At the PBEsol level, a (112̄0)-oriented film of Sr₂LaTe₃ (about 9 Å thick ({110} on the underlying cubic axes), with Ca for the outermost Sr) shows a work function φ of 3.12 eV. According to PBEsol, a Sn₂AsTe(112̄0) slab (space group R3̄m, No. 166) (6.3 Å film) has a γ_surf of 0.51 J/m². At the r²SCAN+D3(BJ) level, Zr2WMoS8 (space group Pm) shows an a-axis lattice constant of 5.897 Å, a length of lattice vector b of 3.329 Å and a c lattice constant of 12.29 Å. According to vdW-DF3-opt2, a substitutional gallium impurity at the tin site (next to 6 S) in NbSn₂S₅Se (space group P1, No. 1) (1 in 8) has a DOS near EF (about ±0.4 eV) of 0.244 states/eV per atom. At the PBEsol level, In2GaN3 (space group P31m) (remark: doubtful) shows an imaginary refractive index (193 nm) of 1.182. According to PET-OMat-S (machine-learned potential), a substitutional germanium impurity at the silicon site in Sc₃MnAl₃Si₂ (space group P31m, No. 157) (1 in 6) (remark: not the ground state) has a substitutional energy of -0.09 eV. According to LDA, Ca4IrRh2PtSi4 (space group Pm) (remark: doubtful: it includes the strain energy of another functional's geometry) has a mixing enthalpy with respect to P21/m Ca₂PtRhSi₂ and P21/m Ca₂IrRhSi₂ of -0.605 meV/atom. According to HSE06, a (010)-oriented film of CrIrNi (about 8 Å thick (on the ordered crystal's own axes), with V for the outermost Cr) has a DOS near EF (about ±0.2 eV) of 0.559 states/eV per atom. At the r2SCAN level, the neutral nickel vacancy (site 2 of 3) in VNi₇ (space group P6̄m2, No. 187) (24-atom cell, Ni-rich) shows a formation enthalpy of 1.52 eV. According to PBEsol, a LaPtAl(001) slab (space group Pnma, No. 62) (11.7 Å film) has a DOS near EF (about ±0.2 eV) of 0.747 states/eV per atom. According to vdW-DF2, a SrGa₅(112̄0) slab (space group P6/mmm, No. 191) (4.6 Å film) (remark: doubtful) has a DOS near EF (about ±0.2 eV) of 0.451 states/eV per atom. According to HSE06, α-Rb₂Te (space group Pnma, No. 62) has an a-axis lattice constant of 9.160 Å, a length of lattice vector b of 5.576 Å, a c lattice constant of 11.04 Å, a mass density of 3.517 g cm⁻³, an average nearest-neighbor distance of 3.643 Å and a min. internuclear distance of 3.580 Å. Experimentally, Rb2Te (phase not stated) has a density of 3.62 g/cm³ (pycnometric). At the mBJ level, Ag2InGaSeTe3 (space group P1) shows an electron band mass of 0.13 m0. At the BLYP level, a Na₃SbCo₂O₆(010) slab (space group C2/m, No. 12) (13.6 Å film) shows a maximum local spin moment of 2.578 μB. According to r2SCAN, a neutral P interstitial in BaPdP (space group P213) (24-atom cell) has a DOS near EF (about ±0.4 eV) of 0.405 states/eV per atom. According to PBEsol+DMFT, a substitutional chromium impurity at the iron site (next to 8 Fe and 4 Ni) in MnFe₆Pt₂Ni (space group P4mm, No. 99) (16.7% Cr) has a largest local d moment surviving at long times in the paramagnet of 2.324 μB and a maximum instantaneous local moment of a d shell of 2.658 μB. According to HISS, ZrCoGa2 (space group Cmcm) has a DOS near EF (about ±0.4 eV) of 0.405 states/eV per atom. At the PET-OMAD-S (machine-learned potential) level, LaAuSi (space group Cmcm, No. 63) shows a V/N of 22.6 Å^3/atom. At the LDA level, a substitutional chlorine impurity at the fluorine site in K₃SeO₄F (space group I4/mcm, No. 140) (1 in 4) (remark: doubtful: it includes the strain energy of another functional's geometry) shows a substitutional energy of 1.84 eV. At the r²SCAN+rVV10 level, Sc4RhPd3 (space group P4/mmm) shows a DOS near EF (about ±0.4 eV) of 0.609 states/eV per atom. According to r2SCAN, a neutral Pd-on-Pt antisite (next to 1 Ni, 7 Pd and 4 Pt) in Pt4Pd3Ni (space group C2/m) (32-atom cell, from the pure elements) has a formation enthalpy of 0.02 eV. According to r2SCAN, Zn₈CdSe₉ (space group Cm, No. 8) (close pair) has a pair association energy (negative favors association) of 0.078 eV. At the LDA level, the neutral indium vacancy in MgInBi (space group F4̄3m, No. 216) (24-atom cell) shows a calculated gap between the highest occupied and lowest unoccupied levels of 0.000 eV. According to TASK, RbGdTe4 (space group P4/nbm) has a magnetic moment of 1.17 μ_B/atom.